Calculated properties

PBE+D3(BJ) run on CdPTe3 (C2/m), -2.25% uniaxial strain along [100], other dimensions held (remark: doubtful: the gap is so narrow that the bands may be inverted) finished: electron band mass = 0.31 m_0
SCAN run on monoclinic ordered Zr₀.₂₅Ti₀.₇₅O₂ (P2, monoclinic), uniaxial strain ε = -1.6% along [001] (remark: doubtful) finished: electron band mass = 3.64 m_0
PBE+D3(BJ) run on HfZrSnSe6 (P3m1) (remark: doubtful: the gap is so narrow that the bands may be inverted) finished: electron band mass = 0.40 m_0
DFT (PBEsol) run on Ta2O5 (Cmmm), +1% biaxial strain in the (001) plane, other dimensions held (remark: doubtful) finished: electron band mass = 0.40 m_0